Computed values

Tl2PuSbSe4 (space group P2/m) by r²SCAN+rVV10 shifted to the HSE06 gap -> refractive index at 589 nm for light polarized at 30° to a 4.24, refractive index (589 nm, 48° from c) 4.46, n (E ∥ b, λ = 589 nm) 4.56